Computed values

LiSb2AsO8(100) slab (Cmmm) | band alignment in G0W0 (on r²SCAN's bands) | ionisation energy by G0W0 at the most stable face 9.49 eV | electron affinity by G0W0 6.41 eV